Simulation summary

- antimony tritelluride (space group C2/m): r²SCAN+rVV10 stiffness coefficient c44 22.9 GPa, stiffness coefficient c55 15.9 GPa, stiffness coefficient c66 12.4 GPa, stiffness coefficient c15 -5.5 GPa, stiffness coefficient c25 12.5 GPa, stiffness coefficient c35 6.2 GPa